rhombohedral ZnTiF6 (zinc hexafluorotitanate) [R-3], missing fluorine atom, in the growth regime where the defect forms most readily / r2SCAN with HSE06 band edges / midgap formation energy -0.82 eV